an extra Ru atom in amorphous AlN, mean over cells' lowest sites | HSE06 on r2SCAN geometries (remark: not checked against measurements; a learned potential made the glass; charge or spin leaves the guest in some cells) | (+2/+3) CTL above the VBM 0.56 eV